Computed values

Crystal	Symmetry	System	Theory	Result
PdTa2	P4/nmm, tetragonal	-	DFT-HSE06	DOS within ~0.2 eV of E_F 0.653 states/eV per atom
Ga2Cu4Zr3	P-62m, hexagonal	-	DFT-HSE06	DOS within ~0.2 eV of E_F 0.340 states/eV per atom; arithmetic mean of the Voigt and Reuss shear moduli 70.10 GPa; aggregate Young's modulus Y (VRH) 177.7 GPa; c11 206.6 GPa; c12 67.45 GPa; c13 104.5 GPa
GaLa2Te	P4/mmm, tetragonal	-	DFT (LDA)	DOS within ~0.2 eV of E_F 0.755 states/eV per atom; Fermi velocity averaged over the Fermi surface 3.283 10⁵ m/s
NbPt3	Pm-3m	+1% biaxial strain in the (001) plane, other dimensions held	BEEF-vdW	DOS within ~0.2 eV of E_F 1.491 states/eV per atom; Fermi velocity averaged over the Fermi surface 2.179 10⁵ m/s; E_strain 4.833 meV atom⁻¹; mean in-plane stress (negative in compression) 4.721 GPa
iridium dioxide	P4_2/mnm, tetragonal	(110) in-plane biaxial strain of -3.6%, no out-of-plane cell relaxation	DFT-r2SCAN	DOS within ~0.2 eV of E_F 0.429 states/eV per atom; polarization-averaged intraband plasma energy 4.096 eV; directionally averaged resistivity–mean free path product 11.74 10⁻¹⁶ Ω m²; E_strain 78.50 meV atom⁻¹; mean in-plane stress (negative in compression) -36.18 GPa
CuGaW2O6	R3	+0.8% biaxial strain in the (0001) plane	DFT-HSE06	DOS within ~0.2 eV of E_F 0.390 states/eV per atom; E_strain 1.297 meV atom⁻¹; mean in-plane stress (negative in compression) 2.378 GPa
Ir3Co2Ti3	P-62m, hexagonal	-3.6% [0001] uniaxial strain, lateral dimensions fixed	MS-PBEl	DOS within ~0.2 eV of E_F 0.964 states/eV per atom
Ta2HfSi6	C222	-	MS-B86bl	DOS within ~0.2 eV of E_F 0.207 states/eV per atom
Pt3TeS3Se2	Cm, monoclinic	-	rVV10	DOS within ~0.2 eV of E_F 0.207 states/eV per atom; arithmetic mean of the Voigt and Reuss shear moduli 33.32 GPa; aggregate Young's modulus Y (VRH) 83.20 GPa; polycrystalline Poisson's ratio ν (Hill average) 0.248
CuRu2W	Fm-3m, cubic	-	DFT-r2SCAN	DOS within ~0.2 eV of E_F 1.057 states/eV per atom; Fermi velocity averaged over the Fermi surface 3.117 10⁵ m/s; polarization-averaged intraband plasma energy 5.252 eV; directionally averaged resistivity–mean free path product 6.470 10⁻¹⁶ Ω m²
ordered Sn1.5Si0.5Pb3	R3m, rhombohedral	-	DFT-r2SCAN	DOS within ~0.2 eV of E_F 0.210 states/eV per atom
Fe2P-type Pd2Ge	-	+3.6% shear, axes [0001] and [11-20]	DFT (LDA)	DOS within ~0.2 eV of E_F 0.252 states/eV per atom
AlCo3	Fm-3m, cubic	-	revTPSS	DOS within ~0.2 eV of E_F 0.957 states/eV per atom; Fermi velocity averaged over the Fermi surface 2.728 10⁵ m/s; spin polarization around the Fermi energy -59.97 %; maximum atom-resolved spin moment 1.748 Bohr magnetons
BaPtZn2Si	I4mm	-	r2SCAN+SOC	DOS within ~0.2 eV of E_F 0.374 states/eV per atom
CuMoBa2N	P4/mmm, tetragonal	-	PBEsol+SOC	DOS within ~0.2 eV of E_F 0.711 states/eV per atom; maximum atom-resolved spin moment 1.270 Bohr magnetons; largest orbital moment magnitude on any atom 0.064 Bohr magnetons
Cu3YSb2	P-3m1, trigonal	-	DFT-HSE06	DOS within ~0.2 eV of E_F 0.069 states/eV per atom